{"compound": "aqueous conversion of [NbO(H2PO4)(OH)2(H2O)2] (distorted octahedral, singlet, ligand bound by 1 phosphoryl O, protonated at phosphoryl O ×2) to [NbO(H2PO4)(OH)2(H2O)] (octahedral, singlet, ligand bound by 2 phosphoryl O, protonated at phosphoryl O ×2)", "system": "balanced by liquid water; ligand, in any protonation state: phosphate", "method": "r2SCAN-D4/SMD//B3LYP-D4 with no outer waters", "remark": "not checked against measurements", "standard-state Gibbs free energy change (25 °C) [kJ mol⁻¹]": 15.1}
{"compound": "aqueous conversion of [SnF(H2O)3]⁺ (distorted seesaw, singlet) to [SnF(H2O)2]⁺ (trigonal pyramidal, singlet)", "system": "liquid water as the balancing species", "method": "LC-ωPBE-D3(BJ)/SMD//B3LYP-D4 with no outer waters", "remark": "not checked against measurements", "standard-state Gibbs free energy change (25 °C) [kJ mol⁻¹]": -0.4}
{"compound": "aqueous conversion of [Co(C4H4NO2)(H2O)5]⁺ (octahedral, quartet, ligand bound by 1 amide N) to [Co(C4H4NO2)(H2O)4]⁺ (trigonal bipyramidal, quartet, ligand bound by 1 amide N)", "system": "balanced by liquid water; ligand, in any protonation state: succinimidate", "method": "LC-ωPBE-D3(BJ)/SMD//B3LYP-D4 with no outer waters", "remark": "not checked against measurements", "standard-state Gibbs free energy change (25 °C) [kJ mol⁻¹]": 13.4}
{"compound": "the aqueous conversion of C2H5O7P2³⁻ (singlet, closed by a hydrogen bond from an acidic OH to another of its oxygens, protonated at alcohol O and phosphoryl O) to C2H5O7P2³⁻ (singlet, protonated at alcohol O and phosphoryl O)", "system": "ligand, in any protonation state: 1-hydroxyethane-1,1-diphosphonate", "method": "ωB97M-V/SMD//B3LYP-D4 with no outer waters", "remark": "not checked against measurements", "standard-state Gibbs free energy change (25 °C) [kJ mol⁻¹]": 18.5}
{"compound": "aqueous conversion of [Al(C4H3O6)(H2O)3] (octahedral, singlet, ligand bound by 1 alcohol O and 2 carboxyl O, protonated at alcohol O) to [Al(C4H4O6)(OH)(H2O)3] (octahedral, singlet, ligand bound by 1 alcohol O and 1 carboxyl O, protonated at alcohol O and carboxyl O)", "system": "balanced by liquid water; ligand, in any protonation state: L-tartrate", "method": "ωB97M-V/SMD//B3LYP-D4 with no outer waters", "remark": "not checked against measurements", "standard-state Gibbs free energy change (25 °C) [kJ mol⁻¹]": 20.8}
{"compound": "aqueous conversion of [In(C2H4NO2)2(H2O)2]⁺ (octahedral, singlet, ligand bound by 2 amine N and 2 carboxyl O) to [In(C2H4NO2)(C2H5NO2)(OH)(H2O)2]⁺ (octahedral, singlet, ligand bound by 1 amine N and 2 carboxyl O, protonated at amine N)", "system": "balanced by liquid water; ligand, in any protonation state: glycinate", "method": "ωB97M-V/SMD//B3LYP-D4 with no outer waters", "remark": "not checked against measurements", "standard-state Gibbs free energy change (25 °C) [kJ mol⁻¹]": 19.8}
{"compound": "aqueous conversion of [B(HO2)(OH)3]⁻ (tetrahedral, singlet, ligand bound by 1 O, protonated at O) to [BO(HO2)(OH)]⁻ (trigonal planar, singlet, ligand bound by 1 O, protonated at O)", "system": "balanced by liquid water; ligand, in any protonation state: peroxide", "method": "LC-ωPBE-D3(BJ)/SMD//B3LYP-D4 with no outer waters", "remark": "not checked against measurements", "standard-state Gibbs free energy change (25 °C) [kJ mol⁻¹]": 18.3}
{"compound": "the aqueous conversion of [In(C6H4N3)(H2O)6]²⁺ (pentagonal bipyramidal, singlet, ligand bound by 1 ring N) to [In(C6H5N3)(OH)(H2O)4]²⁺ (octahedral, singlet, ligand bound by 1 ring N, protonated at ring N)", "system": "balanced by liquid water; ligand, in any protonation state: benzotriazole", "method": "PBE0-D3(BJ)/SMD//B3LYP-D4 with no outer waters", "remark": "not checked against measurements", "standard-state Gibbs free energy change (25 °C) [kJ mol⁻¹]": -27.0}
{"compound": "aqueous conversion of [In(C2HO4)(H2O)6]²⁺ (pentagonal bipyramidal, singlet, ligand bound by 1 carboxyl O, protonated at carboxyl O) to [In(C2HO4)(H2O)4]²⁺ (octahedral, singlet, ligand bound by 2 carboxyl O, protonated at carboxyl O)", "system": "balanced by liquid water; ligand, in any protonation state: oxalate", "method": "r2SCAN-D4/SMD//B3LYP-D4 with no outer waters", "remark": "not checked against measurements", "standard-state Gibbs free energy change (25 °C) [kJ mol⁻¹]": -10.8}
{"compound": "aqueous conversion of [La(NO3)(H2O)7]²⁺ (square antiprismatic, singlet, ligand bound by 1 O) to [La(NO3)(H2O)6]²⁺ (dodecahedral, singlet, ligand bound by 2 O)", "system": "balanced by liquid water; ligand, in any protonation state: nitrate", "method": "LC-ωPBE-D3(BJ)/SMD//B3LYP-D4 with no outer waters", "remark": "not checked against measurements", "standard-state Gibbs free energy change (25 °C) [kJ mol⁻¹]": -10.7}
{"compound": "aqueous conversion of [Sn(H2O)5]²⁺ (roughly square pyramidal, singlet) to [Sn(H2O)6]²⁺ (pentagonal pyramidal, singlet)", "system": "liquid water as the balancing species", "method": "r2SCAN-D4/SMD//B3LYP-D4 with no outer waters", "remark": "not checked against measurements", "standard-state Gibbs free energy change (25 °C) [kJ mol⁻¹]": 5.4}
{"compound": "aqueous conversion of [Ta(C3H7NO2)(OH)5] (octahedral, singlet, ligand bound by 1 carboxyl O, protonated at amine N) to [Ta(C3H6NO2)(OH)4] (octahedral, singlet, ligand bound by 1 amine N and 1 carboxyl O)", "system": "balanced by liquid water; ligand, in any protonation state: β-alaninate", "method": "r2SCAN-D4/SMD//B3LYP-D4 with no outer waters", "remark": "not checked against measurements", "standard-state Gibbs free energy change (25 °C) [kJ mol⁻¹]": -3.9}
{"compound": "aqueous conversion of [Ga(NH3)5(H2O)]³⁺ (octahedral, singlet) to [Ga(NH3)5]³⁺ (trigonal bipyramidal, singlet)", "system": "liquid water as the balancing species", "method": "r2SCAN-D4/SMD//B3LYP-D4 with no outer waters", "remark": "not checked against measurements", "standard-state Gibbs free energy change (25 °C) [kJ mol⁻¹]": 18.7}
{"compound": "aqueous conversion of [Hf(C2H3O2)(OH)(H2O)4]²⁺ (pentagonal bipyramidal, singlet, ligand bound by 2 carboxyl O) to [Hf(C2H3O2)(OH)(H2O)5]²⁺ (dodecahedral, singlet, ligand bound by 2 carboxyl O)", "system": "balanced by liquid water; ligand, in any protonation state: acetate", "method": "r2SCAN-D4/SMD//B3LYP-D4 with no outer waters", "remark": "not checked against measurements", "standard-state Gibbs free energy change (25 °C) [kJ mol⁻¹]": 6.1}
{"compound": "aqueous conversion of [Zn(S2O3)(H2O)5] (octahedral, singlet, ligand bound by 1 S) to [Zn(S2O3)(H2O)3] (tetrahedral, singlet, ligand bound by 1 S)", "system": "balanced by liquid water; ligand, in any protonation state: thiosulfate", "method": "LC-ωPBE-D3(BJ)/SMD//B3LYP-D4 with no outer waters", "remark": "not checked against measurements", "standard-state Gibbs free energy change (25 °C) [kJ mol⁻¹]": -5.8}
{"compound": "aqueous conversion of [Fe(C6H4N3)(H2O)5]⁺ (octahedral, quintet, ligand bound by 1 ring N) to [Fe(C6H5N3)(OH)(H2O)4]⁺ (octahedral, quintet, ligand bound by 1 ring N, protonated at ring N)", "system": "balanced by liquid water; ligand, in any protonation state: benzotriazole", "method": "r2SCAN-D4/SMD//B3LYP-D4 with no outer waters", "remark": "not checked against measurements", "standard-state Gibbs free energy change (25 °C) [kJ mol⁻¹]": 14.4}
{"compound": "aqueous conversion of [CuF(OH)(H2O)3] (square pyramidal, doublet) to [CuF(OH)(H2O)2] (square planar, doublet)", "system": "liquid water as the balancing species", "method": "ωB97M-V/SMD//B3LYP-D4 with no outer waters", "remark": "not checked against measurements", "standard-state Gibbs free energy change (25 °C) [kJ mol⁻¹]": 0.0}
{"compound": "aqueous conversion of [BF2(OH)(H2O)] (tetrahedral, singlet) to [BF2(OH)] (trigonal planar, singlet)", "system": "liquid water as the balancing species", "method": "r2SCAN-D4/SMD//B3LYP-D4 with no outer waters", "remark": "not checked against measurements", "standard-state Gibbs free energy change (25 °C) [kJ mol⁻¹]": 8.1}
{"compound": "aqueous conversion of [Pb(H2O)6]²⁺ (distorted pentagonal pyramidal, singlet) to [Pb(H2O)5]²⁺ (square pyramidal, singlet)", "system": "liquid water as the balancing species", "method": "LC-ωPBE-D3(BJ)/SMD//B3LYP-D4 with no outer waters", "remark": "not checked against measurements", "standard-state Gibbs free energy change (25 °C) [kJ mol⁻¹]": -7.9}
{"compound": "the aqueous conversion of [Cu(C4H3O6)(H2O)3]⁻ (square pyramidal, doublet, ligand bound by 1 alcohol O and 1 carboxyl O, protonated at alcohol O) to [Cu(C4H4O6)(OH)(H2O)]⁻ (square pyramidal, doublet, ligand bound by 1 alcohol OH and 2 carboxyl O, protonated at alcohol O and coordinated alcohol O)", "system": "balanced by liquid water; ligand, in any protonation state: L-tartrate", "method": "ωB97M-V/SMD//B3LYP-D4 with no outer waters", "remark": "not checked against measurements", "standard-state Gibbs free energy change (25 °C) [kJ mol⁻¹]": -3.3}
{"compound": "aqueous conversion of [TiO(C2H4NO2)(OH)3(H2O)]²⁻ (octahedral, singlet, ligand bound by 1 amine N) to [TiO(C2H4NO2)(OH)3]²⁻ (trigonal bipyramidal, singlet, ligand bound by 1 amine N)", "system": "balanced by liquid water; ligand, in any protonation state: glycinate", "method": "ωB97M-V/SMD//B3LYP-D4 with 12 explicit outer waters and a learned potential's vibrations", "remark": "not checked against measurements; unsure by about 10 kJ/mol", "standard-state Gibbs free energy change (25 °C) [kJ mol⁻¹]": 22.0}
{"compound": "aqueous conversion of [Cu(C6H4O2)(H2O)2] (distorted tetrahedral, doublet, ligand bound by 2 phenolic O) to [Cu(C6H4O2)(H2O)] (T-shaped, doublet, ligand bound by 2 phenolic O)", "system": "balanced by liquid water; ligand, in any protonation state: catecholate", "method": "r2SCAN-D4/SMD//B3LYP-D4 with no outer waters", "remark": "not checked against measurements; a ligand is largely a radical, so the oxidation state is only formal", "standard-state Gibbs free energy change (25 °C) [kJ mol⁻¹]": 11.1}
{"compound": "the aqueous conversion of [WO2(C2H4NO2)(OH)(H2O)] (distorted octahedral, singlet, ligand bound by 1 O on N and 1 carbonyl O, protonated at amide N) to [WO2(C2H4NO2)(OH)] (trigonal bipyramidal, singlet, ligand bound by 1 O on N and 1 carbonyl O, protonated at amide N)", "system": "balanced by liquid water; ligand, in any protonation state: acetohydroxamate", "method": "ωB97M-V/SMD//B3LYP-D4 with no outer waters", "remark": "not checked against measurements", "standard-state Gibbs free energy change (25 °C) [kJ mol⁻¹]": 8.4}
{"compound": "the aqueous conversion of [WOCl(OH)2(H2O)2] (distorted octahedral, doublet) to [WOCl(OH)2(H2O)] (square pyramidal, doublet)", "system": "balanced by liquid water", "method": "ωB97M-V/SMD//B3LYP-D4 with no outer waters", "remark": "not checked against measurements", "standard-state Gibbs free energy change (25 °C) [kJ mol⁻¹]": 8.3}
{"compound": "aqueous conversion of [Sr(H3SiO4)(H2O)6]⁺ (distorted dodecahedral, singlet, ligand bound by 1 O and 1 OH, protonated at O ×2 and coordinated O) to [Sr(H3SiO4)(H2O)7]⁺ (dodecahedral, singlet, ligand bound by 1 O, protonated at O ×3)", "system": "balanced by liquid water; ligand, in any protonation state: silicate", "method": "r2SCAN-D4/SMD//B3LYP-D4 with no outer waters", "remark": "not checked against measurements", "standard-state Gibbs free energy change (25 °C) [kJ mol⁻¹]": 1.9}
{"compound": "the aqueous conversion of [Cu(C2H3N3)(H2O)5]²⁺ (octahedral, doublet, ligand bound by 1 ring N, protonated at ring N) to [Cu(C2H3N3)(H2O)3]²⁺ (square planar, doublet, ligand bound by 1 ring N, protonated at ring N)", "system": "balanced by liquid water; ligand, in any protonation state: 1,2,3-triazole", "method": "ωB97M-V/SMD//B3LYP-D4 with no outer waters", "remark": "not checked against measurements", "standard-state Gibbs free energy change (25 °C) [kJ mol⁻¹]": 27.9}
{"compound": "aqueous conversion of [Cd(NO3)2(H2O)4] (pentagonal bipyramidal, singlet, ligand bound by 3 O) to [Cd(NO3)2(H2O)2] (octahedral, singlet, ligand bound by 4 O)", "system": "balanced by liquid water; ligand, in any protonation state: nitrate", "method": "ωB97M-V/SMD//B3LYP-D4 with no outer waters", "remark": "not checked against measurements", "standard-state Gibbs free energy change (25 °C) [kJ mol⁻¹]": 7.8}
{"compound": "aqueous conversion of [Ni(C6H4O2)(OH)(H2O)3]⁻ (octahedral, triplet, ligand bound by 2 phenolic O) to [Ni(C6H4O2)(OH)(H2O)]⁻ (tetrahedral, triplet, ligand bound by 2 phenolic O)", "system": "balanced by liquid water; ligand, in any protonation state: catecholate", "method": "LC-ωPBE-D3(BJ)/SMD//B3LYP-D4 with no outer waters", "remark": "not checked against measurements", "standard-state Gibbs free energy change (25 °C) [kJ mol⁻¹]": -4.0}
{"compound": "the aqueous conversion of [Cu(CH3O3S)(H2O)3] (roughly tetrahedral, singlet, ligand bound by 1 sulfuryl O) to [Cu(CH3O3S)(H2O)] (linear, singlet, ligand bound by 1 sulfuryl O)", "system": "balanced by liquid water; ligand, in any protonation state: methanesulfonate", "method": "r2SCAN-D4/SMD//B3LYP-D4 with no outer waters", "remark": "not checked against measurements", "standard-state Gibbs free energy change (25 °C) [kJ mol⁻¹]": -6.2}
{"compound": "aqueous conversion of [Zn(H2O)6]²⁺ (octahedral, singlet) to [Zn(H2O)5]²⁺ (trigonal bipyramidal, singlet)", "system": "liquid water as the balancing species", "method": "ωB97M-V/SMD//B3LYP-D4 with no outer waters", "remark": "not checked against measurements", "standard-state Gibbs free energy change (25 °C) [kJ mol⁻¹]": 15.4}
{"compound": "the aqueous conversion of [GeF2(OH)2(H2O)2] (octahedral, singlet) to [GeF2(OH)2(H2O)] (trigonal bipyramidal, singlet)", "system": "balanced by liquid water", "method": "r2SCAN-D4/SMD//B3LYP-D4 with no outer waters", "remark": "not checked against measurements", "standard-state Gibbs free energy change (25 °C) [kJ mol⁻¹]": -14.3}
{"compound": "aqueous conversion of [Nb(O2)2(OH)(H2O)3] (distorted dodecahedral, singlet, ligand bound by 4 O) to [Nb(HO2)(O2)(OH)2(H2O)2] (pentagonal bipyramidal, singlet, ligand bound by 3 O, protonated at O)", "system": "balanced by liquid water; ligand, in any protonation state: peroxide", "method": "LC-ωPBE-D3(BJ)/SMD//B3LYP-D4 with no outer waters", "remark": "not checked against measurements", "standard-state Gibbs free energy change (25 °C) [kJ mol⁻¹]": 16.8}